Formula  Space group  Theory  Mass density [g/cm3]  Average nearest-neighbor distance ⟨dNN⟩ [Å]  Unit cell dimension a [Å]  b lattice parameter [Å]  Cell parameter along the c axis [Å]  Angle β between the conventional lattice vectors a and c [°]
Hg4Zn4SeS3Te4  Pm, no. 6  PBE  6.360  2.580  7.425  4.296  14.54  99.86